r2SCAN+rVV10 predicts that the ligand transfer F* + Hacac → acac* + HF, which hands acac to a top Sn atom (originally bonded to 5 O and 1 F) on fluorinated rutile SnO2(110) (9.3 F/nm²) (1.29 nm² cell) (remark: its electronic state is in doubt; sensitive to the slab's thickness; the product has a lower form) has a change in zero-point energy from the separated reactants to the separated products of -0.12 eV.

BEEF-vdW on rev-vdW-DF2 geometries gives an ordered monolayer of the thiol C18H38S (R-SH → RS* + ½ H2, R = octadecyl) on bare WC(0001), ending in W (5.47 molecules per nm², 2 per cell) (remark: not checked against measurements) a ΔE_rxn per molecule (vs uncoated surface + gas, negative if favourable) of -2.64 eV and a work function Φ of the uncoated substrate of 5.09 eV.

LAK on r2SCAN geometries gives a Ga atom (bonded to 4 O; 3.31 Å from the defect) at an O vacancy holding one H (charge +1; as H on metal; the missing O was bonded to 2 In, 1 Ga and 1 Zn; nearest metals In at 2.0 Å, Zn at 2.1 Å, In at 2.4 Å, Ga at 3.0 Å and Ga at 3.3 Å) in amorphous In-Ga-Zn oxide (In:Ga:Zn = 1:3:2) (remark: such values missed their lab check; a learned potential made the glass) a ⁷¹Ga QCC (C_Q) of -14.8 MHz.

binary-encounter-Bethe (BEB) theory on Hartree-Fock orbitals with an ωB97M-V threshold gives gaseous Ga(NCO) (name: (isocyanato)gallium) (remark: this method missed its lab check) a total electron-impact ionization cross section at the peak of 7.07 Å².

rev-vdW-DF2 predicts that the reaction SiCl4* → SiCl3* + Cl* on Si-terminated tetragonal MoSi2(112) precovered with 2.4 (CH3)3CN per nm² (1.65 nm² cell) (remark: the barrier may be too high, as the path starts above the reactants' lowest state; the surface itself rearranges; the layer rearranges into a higher form than its reference, and a lower one may exist; the barrier may be too low, as DFT didn't follow the whole path) has a transition-state Si–Cl bond length for the bond being broken of 2.57 angstrom, an imaginary frequency of the transition state (magnitude, rigid slab) of 126 cm-1, a q_Bader(ads) at the TS of -0.76 e and a ΔZPE‡ (forward) of -0.05 eV.

DD-PBE0 on HSE06 geometries gives interstitial Fe (Fe_i) in gallium arsenide (charge +1, spin 3/2, about C3v symmetry, nucleus: As with 4 Ga at 2.47 to 2.49 Å and 1 Fe at 2.88 Å, 2.88 Å from the atom with the most spin, mean of 3 alike) (remark: the isotropic part lacks core polarization) a Fermi contact hyperfine constant of ⁷⁵As of 26.1 MHz and a ⁷⁵As anisotropic hyperfine constant b (A∥ = a + 2b) of -1.77 MHz.

LAK with a full core hole on r2SCAN geometries predicts that an O atom (neighbours Ga at 1.77 Å (which has 3 O), Zn at 1.96 Å (4 O), Zn at 2.02 Å (4 O); 1.86 Å from the defect) at an O vacancy (charge +2; the missing O was bonded to 1 Ga and 2 Zn; nearest metals Zn at 2.0 Å, Ga at 2.0 Å, Zn at 2.5 Å, Zn at 3.2 Å and Ga at 3.2 Å) in amorphous Ga-Zn oxide (Ga:Zn = 1:5) (remark: such values missed their lab check; a learned potential made the glass) has an O K-edge absorption onset shift relative to the same atom without the defect of -1.24 eV and a shift in the center of gravity of the O K-edge absorption relative to the same atom without the defect of 0.22 eV.

rev-vdW-DF2 gives solid Ir(C12H15Si)(cod) (C12H15Si has SMILES C[Si](C)(C)[c-]1ccc2ccccc21) (molecular crystal, space group Pbca, 8 formula units per primitive cell, hypothetical packing copied from the Co analogue) a density ρ of 1.836 g/cm3, a shortest lattice parameter of 6.538 angstrom, an intermediate lattice parameter of 17.356 angstrom and a longest unit-cell edge of 31.090 angstrom.

r²SCAN predicts that interstitial B (B_i) in alpha-quartz silica (net spin 0 μB at charge +3 and 1 μB at charge +2) (remark: one charge is never the lowest (negative U); an unsure charge correction; this method missed its lab check) has an E(3+/2+) - E_VBM of 2.49 eV and an E_CBM - E(3+/2+) of 4.11 eV.

TASK on r2SCAN geometries predicts that V-doped 3C-SiC (F-43m) with 3.12% of the C sites substituted (1.5×10²¹ cm⁻³) (periodic array of neutral dopants, at the undoped r2SCAN lattice, site symmetry 3m, no spin-orbit coupling) (remark: not checked against measurements; the valence band edge is ill-defined) has an energy of the lowest majority-spin VBM-derived level relative to the undoped VBM of -0.360 eV, a spectral weight of the lowest majority-spin VBM-derived level of 36 %, a shift of the second-lowest majority-spin VBM-derived level upon doping of -0.310 eV, a spectral weight of the 2nd-lowest sublevel of the split VB edge for majority spin of 26 %, a change in energy on doping of the third-lowest level split from the valence band edge, majority spin of 0.453 eV and a majority-spin weight of the third-lowest level split from the VBM of 25 %.

HSE06 on r2SCAN geometries predicts that a Zn atom (bonded to 3 O; to 4 O without the defect; 2.76 Å from the defect) at an O vacancy (charge +2; the missing O was bonded to 4 Zn; nearest metals Zn at 2.1 Å, Zn at 2.6 Å, Zn at 2.8 Å, Zn at 2.9 Å and Ga at 3.5 Å) in amorphous In-Ga-Zn oxide (In:Ga:Zn = 1:3:6) (remark: such values missed their lab check; a learned potential made the glass) has an electric quadrupole interaction constant C_Q(⁶⁷Zn) of 54.2 MHz.

harmonic transition-state theory on r2SCAN+rVV10//rev-vdW-DF2 predicts that the reaction Co(iPr-amd)2* → Co(CH3CH(CH3)NC(CH2)NCH(CH3)CH3)(iPr-amd)* + H* on Si-terminated CoSi2(111) precovered with 4.0 CH3 per nm² (1.49 nm² cell, iPr-amd: N,N'-diisopropylacetamidinate) (remark: the same calculation in rev-vdW-DF2 missed its lab check on clean surfaces' barriers; may be too fast, as any rise to the separated fragments isn't counted; may be bound too weakly, as this method favours another spin) has a log10 k_fwd (s⁻¹) at 200 °C of -1.6, a log10 k_fwd (s⁻¹) at 300 °C of 0.8, a log10 k_fwd (s⁻¹) at 400 °C of 2.5 and a log10 γ (reaction probability per gas-phase collision with the surface, no blocking by the layer, 300 °C) of -10.8.

GGA-PBEsol gives intergranular diffusion of zirconium along the Σ5(310)[001] symmetrical tilt boundary of bcc molybdenum (remark: the same calculation in r2SCAN missed its lab check; may depend on the cell's width) a sum of migration energy along [001] and any defect formation energy of 2.87 eV, a minimum activation energy over directions, referenced to bulk diffusion of -1.30 eV and a difference between grain-boundary and bulk activation energies plus segregation energy (lowest-barrier direction) of -1.74 eV.

r²SCAN predicts that a near-interface V_O–H defect in the m-HfO2(001)/a-SiO2 stack (5.9 Å into the monoclinic HfO2 from interface 1) (remark: one site in one model; the passivant doesn't stay bonded at the defect; its depth differs with its charge; not checked against measurements) has a binding energy (positive if bound) relative to interstitial H 4.7 Å into the monoclinic HfO2 (Fermi level at the VBM of monoclinic HfO2) of -0.16 eV.

HSE06 on r2SCAN geometries gives an O atom (bonded to 3 In; 3.40 Å from the defect) at an O vacancy with one H 3.3 Å away (charge -1; as H on metal; the missing O was bonded to 3 In; the metals nearest to the vacant site are In at 1.4 Å, In at 1.9 Å, In at 2.3 Å, In at 3.1 Å and In at 3.8 Å) in amorphous In2O3 (a-In2O3) (remark: such values missed their lab check; a learned potential made the glass; metals trap two of the electrons, and in HSE06 such forms are almost never as stable as charge +1) a ¹⁷O quadrupolar coupling constant C_Q of 5.82 MHz.

r²SCAN gives a N-on-Ga antisite (N_Ga) in gallium nitride (charge +3, Cs symmetry) a minimum N-N bond distance at the defect site of 1.314 angstrom and a net spin magnetic moment of 1 μB.

r2SCAN+rVV10//rev-vdW-DF2 predicts that the reaction HCOOH* → HCO* + OH* on Ru(0001) precovered with 1.3 dmbd per nm² (1.59 nm² cell, dmbd: 2,3-dimethylbutadiene) (remark: the same calculation in rev-vdW-DF2 missed its lab check on clean surfaces' barriers) has an ETS − EIS, with the adsorbed reactant as initial state of 0.13 eV.

DD-RSH-CAM predicts that interstitial Fe (Fe_i) in zinc telluride (remark: a lower state may be missing; the guest may have taken a host atom's site; this method missed its lab check) has a lowest stable defect charge state of 0.00 e.

r2SCAN+rVV10 predicts that one Y atom on a free-standing octahedral (1T) HfSe2 monolayer missing one Se atom from the upper face and a nearest Se atom from the lower face (at the transition state for passing through) has an out-of-plane distance from the centre plane of the sheet of 0.80 angstrom, a net Bader charge of Y of 1.67 e, a r_min(Y–Se) of 2.69 angstrom, a r_min(Y–Hf) of 3.29 angstrom and a deformation energy, E_def, of the 2D sheet of 2.12 eV.

r2SCAN+rVV10 gives adsorption structure of N2 on bare, non-hydroxylated β-Si3N4(0001) (coverage 0.67 per nm², intact) (remark: the surface is metastable, as it has a lower form) a length of the shortest adsorbate-to-surface N-Si bond of 2.00 angstrom and a largest change in nitrogen-nitrogen bond length on adsorption of 0.001 angstrom.

ωB97M-V//ωB97X-D3(BJ) predicts that the gas-phase dissociative ionization e⁻ + SbCl3(PMe3) → SbCl2(PMe3) + Cl⁺ + 2 e⁻ (remark: not checked against measurements) has a 0 K thermochemical limit for the reaction of 16.27 eV.

HSE06 on r2SCAN geometries gives an O atom (bonded to 3 Ga; 3.08 Å from the defect) at an O vacancy holding one H (charge +1; as H on metal; the missing O was bonded to 3 In and 1 Ga; nearest metals In at 2.1 Å, In at 2.1 Å, Ga at 2.4 Å, In at 2.6 Å and In at 3.6 Å) in a-InGaO (In:Ga = 3:1) (remark: such values missed their lab check; a learned potential made the glass) a ¹⁷O quadrupolar coupling constant C_Q of 5.41 MHz.

r²SCAN predicts that niobium nitride [Fm-3m] (under a constant hydrostatic pressure of 8 GPa, in tension along [111], other stresses relaxed, stress and strain counted from the hydrostatic state) (remark: in r2SCAN the structure is unstable, or nearly so, even before it's strained) has a shortest Nb–N bond length at peak stress among bonds present in the unstrained crystal of 2.54 angstrom and a longest Nb-N distance at maximum stress among pairs that are neighbours in the undeformed lattice of 2.54 angstrom.

LAK on r2SCAN geometries predicts that a Ga atom (neighbours O at 1.83, 1.84, 1.86 and 1.95 Å; nearest metal Zn at 2.77 Å; 4.62 Å from the defect) at an O vacancy holding one H (charge 0; as H on metal; the missing O was bonded to 1 Ga and 2 Zn; nearest metals Ga at 1.7 Å, Zn at 2.0 Å, Zn at 2.1 Å, Ga at 2.9 Å and Zn at 3.3 Å) in amorphous Ga-Zn oxide (Ga:Zn = 1:1) (remark: not checked against measurements; a learned potential made the glass; it may ionize in a larger cell; the isotropic part lacks core polarization; this form is never the stable one in HSE06) has an A_iso(⁶⁹Ga) of 79.5 MHz, a smallest-magnitude principal value of the ⁶⁹Ga hyperfine tensor of 77.7 MHz, an intermediate-magnitude ⁶⁹Ga A-tensor principal component of 78.0 MHz and a principal ⁶⁹Ga HFCC (largest in magnitude) of 83.0 MHz.

HSE06 ΔSCF on r2SCAN geometries gives an O atom (neighbours In at 2.04 Å (which has 5 O), In at 2.12 Å (6 O), In at 2.23 Å (6 O), Zn at 2.25 Å (5 O); 3.05 Å from the defect) at an O vacancy (charge +2; the missing O was bonded to 2 In, 1 Ga and 1 Zn; nearest metals In at 2.3 Å, Zn at 2.5 Å, Ga at 2.8 Å, In at 2.8 Å and Ga at 3.0 Å) in amorphous In-Ga-Zn-O (In:Ga:Zn = 1:1:2) (remark: not checked against measurements; a learned potential made the glass; without the cell's charged background, about 0.2 eV higher per unit of positive charge) an O 1s core-level shift (CLS) from the mean O binding energy in the pristine film of -0.21 eV.

PBEsol ΔSCF on r2SCAN geometries predicts that Al-site Zr paired with a vacant N site (Zr_Al–Va_N) in aluminum nitride (charge -2, atom: Al with 3 N at 1.97 to 1.98 Å, 1.8 Å from the defect) (remark: such values missed their lab check, which had only other elements) has an EB(Al 2p) − EB(Al 2p, perfect crystal) of -1.90 eV.

r2SCAN-D4/SMD//B3LYP-D4 predicts that the H3PO4 + Se(GeH3)(GeH2OH) reaction yielding P(O)(OH)2(OGeH2OH) + SeH(GeH3) in water (undissociated molecules at 1 mol/L in pure water, no explicit solvent) (remark: checked against only a few measurements) has a reaction free energy at 25 °C of 12.1 kJ/mol.

optB88-vdW//rev-vdW-DF2 predicts that the reaction Si2H6* → 2 SiH3* on Ru/Si-terminated CsCl-type RuSi(110) precovered with 7.2 Cl per nm² (0.97 nm² cell) (remark: not checked against measurements; the surface itself rearranges; the layer rearranges into a higher form than its reference, and a lower one may exist) has a reaction energy with each species adsorbed separately of -0.07 eV.

rev-vdW-DF2 predicts that one Ge atom filling a single Ti vacancy 5.1 Å beneath the Si/Ti-terminated (0001) facet of Ti5Si3 (Ge relaxes off the site) has a h_Ge above the clean-surface top atomic plane of -4.25 angstrom, an off-center displacement of Ge of 1.47 angstrom, a d_min(Ge–Ti) of 2.53 angstrom, a d_min(Ge–Si) of 2.66 angstrom, a net Bader charge of Ge of -0.88 e and a maximum host-atom displacement of 0.38 angstrom.

DD-r2SCAN gives O-site Cl paired with Zr-site Mg (Cl_O–Mg_Zr) in monoclinic zirconia [P2_1/c] (in its lowest form at each charge) (remark: not checked against measurements) a relaxation volume in charge state -1 with the Fermi level at the valence band maximum of 7.5 Å³, a defect relaxation volume in charge state -1 at EF = E_CBM of 7.2 Å³, a dE_f/dε_∥ ((001) biaxial strain, tension positive, charge state -1, EF = E_VBM) of -144 meV/% and a first derivative of the defect formation energy with respect to tensile strain, [100] uniaxial stress, q = -1, Fermi level pinned at the top of the valence band of -74 meV/%.

r²SCAN predicts that N substituting for O at the (101) twin boundary in monoclinic HfO2 (charge -1, one solute atom per 0.82 nm²) (remark: not checked against measurements; no finite-size charge correction) has an energy of the solute at its most stable segregation site minus that on a substitutional site in bulk HfO2 of -0.20 eV.

binary-encounter-Bethe (BEB) theory on Hartree-Fock orbitals with an ωB97M-V threshold gives gaseous Te(CF3) (name: (trifluoromethyl)tellurium) (remark: this method missed its lab check) a total electron-impact ionization cross section at the peak of 8.40 Å².